Simulation summary

According to RPBE, Bi at the fcc Cu Σ13 (320)[001] symmetric tilt boundary (1 solute atom per 0.69 nm²) (remark: the same calculation in r2SCAN missed its lab check) has a segregation energy at the most stable site, relative to a substitutional site in bulk Cu (negative = favorable segregation) of -1.26 eV.